Calculated properties

When the (11-20) facet of CaSiGe (No. 160) (5.8 Å thick film) is calculated with DFT-LDA, the work function Φ is 3.8 eV.
We ran DFT (PBEsol) on the (0 0 1) facet of orthorhombic CrB (11.6 Å thick film) and found that its work function Φ is 4.8 eV. In the lab, CrB (Cmcm) shows a work function of 3.03 eV (298 K).
We ran DFT (PBE) on S replacing N (site 4 of 4) in alpha-Si3N4 (site fraction 1/16) (remark: doubtful: the moment doesn't fit the electron count, so bands are partly filled on this k-mesh) and found that its total spin magnetic moment of the cell is 0.885 μB and its highest spin magnetic moment among all atomic sites is 0.140 μB.
When neutral interstitial O in Sc2InN3 (No. 139) (30-atom simulation cell, with respect to the elemental phases) is calculated with DFT (PBE), the formation enthalpy is 0.8 eV.
When the (110) surface of MnFe (P4/mmm) (3.4 Å film) is calculated with DFT (PBEsol) (remark: doubtful), the work function Φ is 4.8 eV.
When the (10-10) facet of AgZn2 (No. 194) (13.1 Å thick film) is calculated with r2SCAN meta-GGA, the surface formation energy is 1.0 J m-2.
We ran PET-OMat-S (machine-learned potential) on Li4NiPdAs4 (C2/m) and found that its volume per atom is 18 Å3/atom.
We ran DFT (PBE) on the (110) surface of Sc4AlN5 (I4/mmm) (4.5 Å film) and found that its ionization potential (IP) is 3.5 eV.
When Ni3Al4 (C2/m) is calculated with DFT (PBE), the volume per atom is 14 Å3/atom.
When a (001) film of TaNiB2 (about 8 Å thick, with Pt for the outermost Ni) is calculated with DFT (PBEsol), the density of electronic states g(E) within roughly 0.2 eV on either side of the Fermi level is 0.444 states/eV per atom.
When InAl2P3 (No. 156) is calculated with PET-OMAD-S+D3(BJ) (machine-learned potential), the volume per atom is 21 Å3/atom.
When Cu6SbAsSe8 (No. 38) is calculated with MACE-MPA-0 (machine-learned potential), the Hill-averaged shear modulus G_H is 15.41 GPa, the VRH Young's modulus is 42.20 GPa, the max. Γ phonon freq. (computed cell) is 201.2 1/cm, the ΔE_mix vs. I-42m Cu3SbSe4 and I-42m Cu3AsSe4 is 1.956 meV per atom, the VRH Poisson's ratio is 0.369 and the polycrystalline longitudinal sound velocity is 3.684 km s⁻¹.
We ran DFT (PBEsol) on a (110) film of PtAl (~13 Å thick, outermost Al replaced by Ga) and found that its average distance from each atom to its closest neighbor is 2.593 Å, its geometric thickness (center to center of the outermost atoms) is 11.16 Å and its first-neighbor distance from a substitutional site to the film's host atoms is 2.661 Å.
We ran PBE+D3(BJ) on the (0 1 0) facet of BaSeS (No. 9) (7.2 Å thick film) and found that its ionization potential (IP) is 3.7 eV.
When CoCuAl3 (P3m1) is calculated with DFT (PBEsol), the elastic stiffness c33 is 287.1 GPa and the elastic stiffness c44 is 83.75 GPa.
When a sheet of Ga2TeSe (No. 160) (1 layer thick) is calculated with r²SCAN+D3(BJ) (remark: doubtful), the ionization potential (IP) is 5.7 eV.
We ran r²SCAN+D3(BJ) on a sheet of PbO (No. 31) (3 layers thick) and found that its hole eff. mass (directional harmonic avg.) is 2.436 m_e.
We ran DFT (PBEsol) on Ga substituting for Si (site 2 of 2) in SnSi3O8 (C2) (1 in 6) and found that its lattice parameter a is 7.324 Å, its b-axis length is 7.272 Å, its cell length c is 7.209 Å, its average bond length at the dopant site (4 nearest neighbors) is 1.815 Å and its per-atom volume change ΔV/V_0 is 2.411 %.
When Sc2In3AlN6 (No. 12) is calculated with HSE06 hybrid DFT, the calculated energy gap is 2.7 eV.
When InGaAlAs3 (P3m1) is calculated with DFT (PBE), the volume per atom is 26 Å3/atom.
When YScAs2 (No. 123) is calculated with DFT (PBEsol), the E_f is -1.5 eV atom⁻¹.
We ran LAK on the (0 1 0) facet of SnGeTe2 (No. 8) (6.4 Å thick film) and found that its calculated energy gap is 0.4 eV.
When the neutral Si vacancy (6-fold site) in GeSi2N4 (No. 74) (supercell size: 28 atoms) is calculated with DFT (PBEsol) (remark: doubtful), the total spin magnetic moment of the cell is 0.353 μB and the highest spin magnetic moment among all atomic sites is 0.057 μB.
When O replacing N (site 1 of 2) in Hf5CN4 (No. 166) (with 8.33% oxygen) is calculated with DFT (PBEsol), the density of electronic states g(E) within roughly 0.4 eV on either side of the Fermi level is 0.273 states/eV per atom.
When Sn at a substitutional site in alpha-Tl (site fraction 1/36) is calculated with DFT (PBEsol), the density of electronic states g(E) within roughly 0.4 eV on either side of the Fermi level is 0.417 states/eV per atom.
When SrAlSn (No. 194) is calculated with DFT (PBEsol), the density of electronic states g(E) within roughly 0.4 eV on either side of the Fermi level is 0.211 states/eV per atom.
We ran HSE06 hybrid DFT on the (1 0 0) facet of Sr2HfSnO6 (No. 87) (5.8 Å thick film) and found that its ionization potential (IP) is 6.3 eV.
When 1T-TaSe2 (P-3m1) (under -3% of biaxial strain in the (0001) plane) is calculated with PBE+D3(BJ), the density of electronic states g(E) within roughly 0.4 eV on either side of the Fermi level is 0.439 states/eV per atom.
When In5P4As (I-4m2) is calculated with MACE-MPA-0 (machine-learned potential), the K_0 is 66 GPa.
We ran MACE-MPA-0 (machine-learned potential) on BaSrRuO4 (I4mm) and found that its lowest ω_opt(Γ) (< 0 if imaginary) is 88.67 1/cm.
We ran DFT (PBEsol) on the (0 1 0) facet of LaPt2GeSi (No. 25) (10.8 Å thick film) and found that its density of electronic states g(E) within roughly 0.2 eV on either side of the Fermi level is 0.454 states/eV per atom.
When ScSbSe2Te (No. 160) is calculated with PBE+D3(BJ), the lattice parameter a is 3.983 Å, the cell length c is 28.63 Å, the mass density is 5.728 g/cm3, the average distance from each atom to its closest neighbor is 2.791 Å and the mean interlayer spacing ⟨d⟩ is 9.543 Å.